| Compound | Case | Theory | Remark | Axial component b of the ¹⁰⁷Ag hyperfine tensor (A∥ = A_iso + 2b) [MHz] |
|---|---|---|---|---|
| cubic In₂O₃ | Ag substituting for In (Ag_In), charge +1, spin 1/2, on the In site with 6 O at a mean 2.18 Å, about Ci symmetry, nucleus: Ag with 6 O at 2.04 to 2.24 Å, part of the defect and with the most spin | r2SCAN on HSE06 geometries | transition-metal guests' couplings missed their lab check; the orbital term is left out, and may be large | -18.9 |